First-principles data

Within DFT (PBEsol), niobium on hafnium's site in a stack of monoclinic HfO$_2$(010) sandwiched between Mo(110) electrodes (2.4 Å from the outermost electrode layer at interface 1, site with 1 Mo + 5 O nearest neighbours, areal density 9.4×10¹³ cm⁻²) (remark: one site in one model; includes another atom's leaving its site; only its sign was checked against measurements) is found to have a ΔΦ$_e$, positive for increasing effective work function of 0.05 eV. Y_Hf in the TiN(001)/a-HfO$_2$/TiN(001) stack (2.4 Å from the outermost electrode layer at interface 1, site with 1 N + 5 O nearest neighbours, areal density 8.6×10¹³ cm⁻²) was studied in DFT (PBEsol) (remark: one site in one model; another form of the defect shifts it differently; only its sign was checked against measurements), where its ΔΦ$_e$, positive for increasing effective work function equals 0.30 eV.